According to HSE06, YNaSTe (Cmmm) has an atomic volume of 26.3 Å3/atom.
According to PBEsol, ordered In0.25Al0.75Sb (I-42m, tetragonal) has an atomic volume of 30.5 Å3/atom.